Computed values

According to harmonic transition-state theory on RPBE//rev-vdW-DF2, the reaction Ir(cod)(Cp)* + O* → Ir(cyclo[CCH2CH2CHCHCH2CH2CH])(Cp)* + OH* on Ir(211) precovered with 7.7 O per nm² (1.82 nm² cell, cod: 1,5-cyclooctadiene) (remark: may be too fast, as any rise to the separated fragments isn't counted) has a log10 of the forward rate coefficient in s⁻¹ per surface site at 200 °C, for unit coverages of the reactants of 8.5, a log10 of the forward rate coefficient in s⁻¹ per surface site at 300 °C, for unit coverages of the reactants of 9.4 and a log10 of the forward rate coefficient in s⁻¹ per surface site at 400 °C, for unit coverages of the reactants of 10.0. At the PBEsol level, the band of the symmetric Si-N stretch of N bonded to two C and Si (mixed with the Si-C stretch of CH3 bonded to Si; symmetric N-C stretch of CH3 bonded to N; one mode per cell) at the reacting site after the step O-H* + SiMe2(NMe2)2 → O-SiMe(NMe2)2* + CH4 on α-cristobalite SiO2(101) with 4.9 single silanols per nm² (1.6 nm² cell) (remark: not checked against measurements; the product may have lower forms; less sure, as it couples to atoms that were held) shows an infrared band strength per cell for out-of-plane polarisation of 0.3 km/mol.